Computed values

monoclinic ordered W$_{0.75}$Mo$_{0.25}$SSe (Pm, No. 6) (-1.5% uniaxial strain along [010]) was studied in r²SCAN+rVV10 (remark: doubtful), where its mean electron effective mass equals 0.59 electron masses.

B2 HfRu (Pm-3m, No. 221) was studied in GGA-PBEsol, where its density of states within about 0.2 eV of the Fermi level equals 0.215 states/eV per atom, its mean Fermi velocity equals 6.700 10⁵ m/s, its Drude plasma energy (mean over directions) equals 4.493 eV and its resistivity times mean free path, ρλ (mean over directions) equals 20.04 10⁻¹⁶ Ω m².

Within GGA-PBEsol, cubic Cs$_2$TlNiF$_6$ (Fm-3m, No. 225) (at 5 GPa) is found to have a density of states within about 0.2 eV of the Fermi level of 0.170 states/eV per atom, a spin polarisation near the Fermi level of 99.79 % and a largest spin moment on one atom of 1.037 μB.

Within GGA-PBE, trigonal Ga$_3$SbPAs (P3m1, No. 156) is found to have a density of 4.880 g/cm³, a mean distance to the nearest neighbour of 2.474 Å, a lattice constant a of 4.120 Å, a lattice constant c of 10.11 Å and a mean distance from the Ga site to its 4 nearest neighbours of 2.527 Å.

Within MS2, rhombohedral MnTe (R-3m, No. 166) is found to have a net magnetic moment of 0.00 μB per atom.

Within PW91, Ti6C5N (P-3m1) (on the lattice of Zr6C5N) is found to have a density of states within about 0.4 eV of the Fermi level of 0.251 states/eV per atom.

Within PW91, orthorhombic TaTi$_3$Si$_4$ (Pmmm, No. 47) (+4.5% biaxial strain in the (001) plane) is found to have a density of states within about 0.2 eV of the Fermi level of 0.611 states/eV per atom.

rhombohedral ordered LiTa$_{0.5}$Nb$_{0.5}$O$_3$ (R-3, No. 148) (+2% biaxial strain in the (0001) plane) was studied in GGA-PBE (remark: doubtful: it includes the strain energy of another functional's geometry), where its energy relative to the unstrained cell equals -1.800 meV/atom.